Within r²SCAN+rVV10, a C atom (in C3H9O3Si; bonded to 3 H and Si; one of 2 alike) of the adsorbed product of the step O-SiMe3* + O3 → O-SiMe2(OOOMe)* (earlier: SiMe3(NMe2) binds at O-H and loses NMe2 as HNMe2) on α-cristobalite SiO2(101) slab with single (Q3) silanols at a coverage of 4.9 nm⁻² (adsorption density 0.61 nm⁻²) (remark: the product may have lower forms) is found to have a C–H bond length of 1.09 angstrom, a C–Si bond length of 1.84 angstrom and a height along the surface normal, measured from the adsorbate-free slab's topmost heavy atom of 1.4 angstrom.